Simulation summary

When LaAsS3 in Pna21 is calculated with HSE06, the high-frequency dielectric constant is 7.49, the refractive index (RI) is 2.74, the birefringence δ is 0.084, the optical reflectivity at photon energies below Eg is 0.216 and the electronic polarizability is 19.5 Å³ per formula unit. We ran r2SCAN with spin–orbit coupling on electrons as charge carriers in Bi4Se5S in C2/m (remark: The undoped crystal's own electrons and holes change the coefficient by 10 μV/K or more up to 10¹⁹ per cm³ at 300 K, up to 10²⁰ at 600 K and up to 10²⁰ at 900 K, and the second set's often at heavier doping and lower temperature too. Those values hang on the overlap, and on giving electrons and holes the same relaxation time. r2SCAN can close a real gap. HSE06 gives these bands a gap of 0.07 eV) and found that its maximum power factor per unit relaxation time (PF/τ) at 300 K is 6.7 ×10¹⁰ W/(m K² s), its maximum power factor per unit relaxation time (PF/τ) at 600 K is 15 ×10¹⁰ W/(m K² s) and its maximum power factor per unit relaxation time (PF/τ) at 900 K is 24 ×10¹⁰ W/(m K² s).